DFT results

IrGa2 [P-62m], (10-10) surface, 18.4 Å film by DFT-LDA (remark: doubtful: it includes the strain energy of another functional's geometry) -> surface energy 1.70 J/m2
RaLi2GeSe4(100) slab [I-42m, tetragonal], 7.0 Å thick film by N12-SX -> computed minimum direct band gap 3.088 eV
ilmenite-type MgGeO3, P substitutional on Mg (P_{Mg}), 1 in every 8 substituted by LAK -> net magnetic moment of the simulation cell (spin only) 1 μ_B, maximum spin magnetic moment on a single atom 0.397 μ_B
Ga13Mg3 [Amm2, orthorhombic], Al substitutional on Ga (Al_{Ga}) (site 3 of 7), 1 in every 26 substituted by r2SCAN meta-GGA -> unit-cell edge length a 8.248 Å, b 8.254 Å, unit-cell edge length c 8.415 Å, ⟨dNN⟩ (dopant site, 12-fold coordination) 2.920 Å, volume change per atom -0.377 %
ordered Mn2Ga0.5Al2.5(010) slab [C2/m, monoclinic], 7.9 Å thick film by HSE06 hybrid DFT -> total magnetic moment per atom 1.47 μ_B/atom
anticotunnite Li2O(010) slab, 9.3 Å thick film by r²SCAN+rVV10 -> conduction band minimum below the vacuum level 1.09 eV
ordered PbS0.8Te0.2 [Immm, orthorhombic] by BEEF-vdW -> computed widest gap in the density of states around EF 0.335 eV, computed HOMO-LUMO gap 0.335 eV
AuCrTe2 [R-3m], (11-20) surface, 7.9 Å film by DFT (PBEsol) -> electron work function 4.88 eV